DFT results

| crystal | space group | functional | result |
|---|---|---|---|
| Ta₃AgAu | Cm | PET-OMAD-S (machine-learned potential) | bulk modulus 182 GPa |
| SrPdCoAl5 | Imm2 | r2SCAN | volume 18.2 Å³/atom |